formula, case, functional, remark, wave number (harmonic) [1/cm]
OH-terminated amorphous SiO2 (4.1 OH nm⁻²), "band of the bend of OH bonded to Si (mixed with the bend of OH bonded to Ru and Si; the lower in wavenumber of 2 such; one mode per cell) at the reacting site before the step O-H* + O-Ru(EtCp)* → (O)2Ru* + EtCpH (earlier: Ru(EtCp)(dmpd) binds at O-H and loses dmpd as Hdmpd; dmpd = 2,4-dimethylpentadienyl), A_cell = 1.5 nm²", r2SCAN+rVV10, "such values missed their lab check in r2SCAN+rVV10; one small patch, and a learned potential made the glass", 966
"NH2/NH-terminated β-Si3N4(0001) (6.0 NH2 nm⁻², 6.0 NH nm⁻²)", "band of the free N-H stretch of hydrogen-bonded NH2 bonded to Si (the lower in wavenumber of 2 such; one mode per cell) at the reacting site after the step N-HfCl(NH2)2* + NH3 → N-Hf(NH2)3* + HCl (earlier: HfCl4 binds at N-H and loses Cl as HCl, then NH3 replaces the grafted group's Cl with NH2, releasing HCl (twice)), A_cell = 1.5 nm²", rev-vdW-DF2, such values missed their lab check in r2SCAN+rVV10; the product may have lower forms, 3412